Calculated properties

vdW-DF2 gives a neutral P vacancy in CrPd5P [P4/mmm] (28-atom cell) a density of states within about 0.4 eV of the Fermi level of 0.962 states/eV per atom, a spin polarisation near the Fermi level of 47.69 %, a net spin moment of the cell of 13.31 μB and a largest spin moment on one atom of 3.267 μB.
PBEsol predicts that a neutral Sc-site vacancy (VSc) (14-fold site) in tetragonal Sc3RuAg2 [P4/mmm] (24-atom cell, from the pure elements) has a formation energy of 1.97 eV.